First-principles data

At the BEEF-vdW level, Ti8Pb3SiN4 (R-3m) shows a calculated energy gap of 0.00 eV.
According to DFT-PBEsol, the point defect Tl_{Cs} in triclinic Hg₃Cs₂I₈ (P1) (substituted fraction x = 1/4) has an energy of substitution of 2.16 eV.
At the DFT-HSE06 level, the point defect Ta_{Gd} in tetragonal V₂GdO₄ (I4₁/amd) (substituted fraction x = 1/4) (remark: not the ground state) shows an energy of substitution of 4.36 eV.
According to DFT-HSE06, the (110) surface plane of Heusler SnNi₂Hf (4.4 Å slab) has a WF of 4.18 eV.
At the PET-MAD-S 1.6 (machine-learned potential) level, cubic AlRu₂W (Fm3̄m) (remark: without LO-TO splitting) shows a highest optical phonon frequency at Γ of 292 1/cm.
According to DFT (LDA), a thin film exposing the (110) face of InCuRhZr (thickness of about 9 Å, with substitution of the outermost Cu by Au) has a WF of 4.11 eV.
At the r2SCAN+D3(BJ) level, monoclinic Sb₂Te₅ (C2/m) shows an electron effective mass of 0.16 m_0.
At the DFT-HSE06 level, the point defect Ge_{Al} in monoclinic AlIn₂ScN₄ (P2/m) (substituted fraction x = 1/4) (remark: doubtful: it includes the strain energy of another functional's geometry) shows an energy of substitution of 3.77 eV.
At the TPSSh level, calcite lutetium orthoborate (R3̄c) shows a calculated energy gap of 6.23 eV.
According to DFT-HSE06, the (101) surface plane of rutile vanadium(IV) oxide (P4₂/mnm) (9.5 Å slab) (remark: doubtful: the cells may be in different spin or electronic states, so their differences needn't come from the stated change) has a conduction band minimum below the vacuum level of 5.01 eV.
According to rVV10, tetragonal SnPd₅Se₂ (I4/mmm) has an average DOS within approximately ±0.2 eV of the Fermi level of 0.455 states/eV per atom, a Hill-averaged shear modulus GH of 30.31 GPa, an E_VRH of 77.85 GPa, a second-order elastic constant C11 of 117.5 GPa, a second-order elastic constant C12 of 58.94 GPa and a second-order elastic constant C13 of 42.17 GPa.
According to DFT-PBEsol, monoclinic GaLa₃C (C2/m) has a V/N of 25.0 A^3/atom.